DFT results

## FeZrAs2 [P4/nmm], neutral As interstitial, 32-atom cell
DFT-PBEsol results
density of states within about 0.4 eV of the Fermi level: 0.599 states/eV per atom

## Mg3Pd3In [R-3m]
DFT-r2SCAN results
density of states within about 0.4 eV of the Fermi level: 0.340 states/eV per atom

## MnAuZn6 [P4/mmm]
DFT-r2SCAN results
density of states within about 0.4 eV of the Fermi level: 0.277 states/eV per atom
largest spin moment on one atom: 3.682 μB

## Al2AsSb [R-3m], V_Al^0, 28-atom simulation cell
DFT (LDA) results
density of states within about 0.4 eV of the Fermi level: 0.357 states/eV per atom

## LaZrNi8B2 [P6/mmm], V_B^0, 36-atom simulation cell
DFT-HSE06 results
density of states within about 0.4 eV of the Fermi level: 0.356 states/eV per atom

## Sc3RuCoAlGa3 [P-6]
r2SCAN+rVV10 results
density of states within about 0.4 eV of the Fermi level: 0.539 states/eV per atom

## LaRhGa5 [P4/mmm]
DFT-PBEsol results
density of states within about 0.4 eV of the Fermi level: 0.348 states/eV per atom

## BaSrMgTaO6 [F-43m], K_Sr, 1/4 substitution
DFT-r2SCAN results
density of states within about 0.4 eV of the Fermi level: 0.744 states/eV per atom

## CaAu2 [Imma], neutral Ca vacancy, 24-atom cell
DFT-HSE06 results
density of states within about 0.4 eV of the Fermi level: 0.262 states/eV per atom

## Zr2Ta2WC5 [C2/m], Hf substituting for Zr, 1 in 6
rev-vdW-DF2 results
density of states within about 0.4 eV of the Fermi level: 0.280 states/eV per atom

## AgO [C2/c]
SOGGA11 results
density of states within about 0.4 eV of the Fermi level: 0.241 states/eV per atom

## WC-type RuB, Zn_Ru, 25% Zn substitution
BEEF-vdW results
density of states within about 0.4 eV of the Fermi level: 0.288 states/eV per atom

## Y2MnPt3Al4 [C222]
HSE12s results
density of states within about 0.4 eV of the Fermi level: 0.492 states/eV per atom
spin polarisation near the Fermi level: -1.23 %
largest spin moment on one atom: 4.353 μB

## Fe3Pd4Ni [C2/m], Co_Fe (next to 4 Fe and 8 Pd), 1/12 substitution
r2SCAN+rVV10 results
density of states within about 0.4 eV of the Fermi level: 0.671 states/eV per atom
spin polarisation near the Fermi level: -63.10 %
net spin moment of the cell: 46.77 μB
largest spin moment on one atom: 3.482 μB

## Mg5YPt [Cmcm], Zn substituting for Pt, 1 in 6
SOGGA11 results
density of states within about 0.4 eV of the Fermi level: 0.493 states/eV per atom

## Mg2Au2Ag [P4/mbm]
r2SCAN+SOC results
remark: doubtful
density of states within about 0.4 eV of the Fermi level: 0.271 states/eV per atom